When a parallel bilayer of WSi2N4 in AbBcBbA AbBcBbA stacking (P = 1 GPa along the layer normal, ABC notation starting at the bottom, uppercase for anion sites) is calculated with DFT-LDA (remark: not checked against measurements), the energy (enthalpy) relative to AbBcBbA BcCaCcB stacking is 67.34 meV per unit cell and the interlayer spacing between the facing atomic planes is 3.401 Å.